Crystal  Space group  Functional  ΔE relative to the P-1 configuration [meV atom⁻¹]
Sn2S3Se  C2/m  PET-OMat-S+D3(BJ) (machine-learned potential)  -1.082